Computed values

compound, space group, case, theory, remark, result
HfIrMnZr, No. 216, "neutral Hf-site vacancy (V_Hf), Hf-rich growth conditions", DFT-r2SCAN, ends as Mn on Hf's site beside a vacancy of Mn, defect formation energy without geometry optimisation 4.48 eV
Mg2SeTe(11-3) surface, No. 8, "Mg2SeTe termination above Mg2SeTe, from the bulk band edges", DFT-HSE06, -, EA 3.24 eV
BaO6PdTe, No. 149, Ba-on-Pd antisite defect (Ba_Pd), r²SCAN with HSE06 band edges, further charges may be stable, "ZPL position for electron capture by a center of charge -1 1.60 eV; Franck–Condon shift for electron capture at charge -1 0.81 eV; average phonon energy ⟨ħω⟩ for electron trapping at a defect of charge -1 50 meV; lower bound to the Huang-Rhys S factor for electron capture at a centre in charge state -1 16.4; classical NMP barrier (e⁻ capture, initial charge state -1) 0.19 eV; emission peak energy for radiative electron capture in charge state -1 0.79 eV"
CHgN2(001) surface, No. 14, "N termination above N and C, from the bulk band edges", DFT-HSE06, -, ionisation energy 5.70 eV
IMo3S3(11-20) surface, No. 148, S termination above MoS, DFT-r2SCAN, -, specific surface energy 0.44 J m-2
GaMg2N4Sb, No. 31, Al on the Mg site (Al_Mg), DFT-HSE06, -, (+1/0) level relative to the valence band maximum 2.61 eV; (+1/0) level's depth below the conduction band minimum 0.03 eV
Ge3Yb2Zn3(001) surface, No. 12, Yb termination above Zn, DFT-r2SCAN, -, "surface relaxation Δz of the outer Yb atoms (relative to the slab center, outward positive) -0.02 angstrom"
Ag2Al2SSe3, No. 5, "Ag-site vacancy (V_Ag), growth conditions giving the lowest defect formation energy", r²SCAN with HSE06 band edges, -, formation energy with the Fermi level at midgap 0.01 eV
monoclinic AgS2Sb, No. 15, "interstitial Ag (Ag_i), growth conditions giving the lowest defect formation energy", r²SCAN with HSE06 band edges, -, formation energy at the VBM for charge state +1 -0.37 eV; formation energy at the VBM for charge state 0 1.46 eV; formation energy at the VBM for charge state -1 2.57 eV
rhombohedral BiAlO3, R3c, self-trapped electron, DFT-r2SCAN, no self-trapped carrier was found, self-trapping energy 0.00 eV
CoPt0.75Sn0.25F6, R-3, random alloy, r²SCAN+U, -, enthalpy of formation -2.06 eV/atom
Ag2S4SnZn, No. 121, Sn-on-Zn antisite defect (Sn_Zn), DFT-HSE06, further charges may be stable, (+2/+1) level relative to the valence band maximum 0.75 eV; (+2/+1) level's depth below the conduction band minimum 0.59 eV; (+1/0) level relative to the valence band maximum 0.82 eV; (+1/0) level's depth below the conduction band minimum 0.52 eV